Calculated properties

K2NpGeS4 [P2/m]
functional: r2SCAN+rVV10
ΔE_hull: 84 meV/atom
E_coh: 4.26 eV atom⁻¹
density ρ: 4.25 g/cm^3
ΔEf with SOC: -1.360 eV atom⁻¹